[transition-state theory on r2SCAN+rVV10] clean stepped Si(001)-2×1 with rebonded SB steps, reaction AsH3(g) → AsH2* + H* (dissociative adsorption) at the two atoms of the upper terrace's last dimer (bare Si and bare Si), 4.73 nm² cell (remark: this method missed its lab check on barriers; the steps were kept buckled, though a level form with spins is lower in some methods): log10 k_ads→TS (k in s⁻¹) at 800 °C = 10.6, log10 k_ads→TS (k in s⁻¹) at 1000 °C = 10.9
[transition-state theory on HSE06-D3(BJ)//r2SCAN+rVV10] low-cristobalite SiO₂(101) with 4.9 single silanol groups per square nanometre, reaction Hf-O-H* + AlMe3 → Hf-O-AlMe2* + CH4 (next cycle's ligand exchange; following O-H* + HfCl4 → O-HfCl3* + HCl and then O-HfCl3* + H2O → O-HfCl2(OH)* + HCl and then O-HfCl2(OH)* + H2O → O-HfCl(OH)2* + HCl and then O-HfCl(OH)2* + H2O → O-Hf(OH)3* + HCl; the grafted Hf is bonded to one O and one OH of the surface), 1.63 nm² cell (remark: r2SCAN+rVV10 missed its lab check on barriers): log10 k_ads→TS (k in s⁻¹) at 100 °C = 5.1, log10 k_ads→TS (k in s⁻¹) at 200 °C = 6.7, log10 k_ads→TS (k in s⁻¹) at 300 °C = 7.8, log10 k_ads→TS (k in s⁻¹) at 400 °C = 8.6